DFT results

1. Nb₂CAs MAX phase (space group P6₃/mmc): RPBE (remark: the same as without the splitting, since it is a metal in RPBE) highest phonon at Γ with LO-TO splitting 589 cm⁻¹
2. CsBa₂SnS₄Cl (space group P2₁/c), geometry from r2SCAN plus rVV10 nonlocal correlation: HSE06 calculated band gap 3.77 eV; vs measured: CsBa2SnS4Cl (α, monoclinic): band gap = 2.6 eV
3. ZrAu2 (space group I4/mmm): r²SCAN+rVV10 formation energy -0.64 eV/atom
4. wurtzite cadmium sulfide: r²SCAN elastic constant C33 92.7 GPa, elastic constant C44 14.8 GPa, elastic constant C66 16.2 GPa; vs measured: C33 = 93.7 GPa (wurtzite), C44 = 15.3 GPa (greenockite, single crystal, 298 K, constant electric field), C66 = 16.3 GPa (wurtzite, single crystal)